First-principles data

Within LDA, a (110)-oriented surface of AuCuHfTi (P4mm) (9.3 Å film) (remark: doubtful: it includes the strain energy of another functional's geometry) is found to have a surface energy σ of 2.19 J/m².
A (110)-oriented surface of cobalt monoboride (CoB) (Pnma) (3.9 Å film) was studied in PBEsol, where its surface energy σ equals 3.07 J/m².
The (101) surface of MgY3Ir2 (P4/mmm) (9.9 Å film) was studied in HSE06 (remark: doubtful: it includes the strain energy of another functional's geometry), where its surface energy σ equals 1.46 J/m².
Within HSE06, a (100)-oriented surface of Bi3InTe4 (I4/mmm) (9.6 Å film) (remark: doubtful: it includes the strain energy of another functional's geometry) is found to have a surface energy σ of 0.17 J/m².
A (100)-oriented surface of BeCd2SeTe2 (I-4m2) (4.2 Å film) was studied in PET-OMat-S (machine-learned potential), where its surface energy σ equals 0.20 J/m².
A (11-20)-oriented surface of CuGa2LaPt4 (R-3m) (4.2 Å film) was studied in rev-vdW-DF2 (remark: doubtful: it includes the strain energy of another functional's geometry), where its surface energy σ equals 1.45 J/m².
Within PBEsol, a (001)-oriented surface of NiTa (P4/nmm) (5.8 Å film) is found to have a surface energy σ of 3.70 J/m².
Within r2SCAN+D4, a (10-11)-oriented surface of GaIn2Sr4 (R-3m) (4.8 Å film) is found to have a surface energy σ of 0.65 J/m².
A (100)-oriented surface of ordered In0.25Ga0.25Al0.5P (I-42m) (8.4 Å film) was studied in optB88-vdW (remark: doubtful: it includes the strain energy of another functional's geometry), where its surface energy σ equals 1.21 J/m².
The (110) surface of CaScHf2N4 (Imma) (11.4 Å film) was studied in HISS (remark: doubtful: it includes the strain energy of another functional's geometry), where its surface energy σ equals 1.30 J/m².
Within HSE06, a (100)-oriented surface of Co2Fe8Si (C2/m) (13.7 Å film) (remark: doubtful: it includes the strain energy of another functional's geometry) is found to have a surface energy σ of 2.40 J/m².
The (010) surface of Sr2Au3Ag (Cm) (4.7 Å film) was studied in MACE-MPA-0 (machine-learned potential), where its surface energy σ equals 0.65 J/m².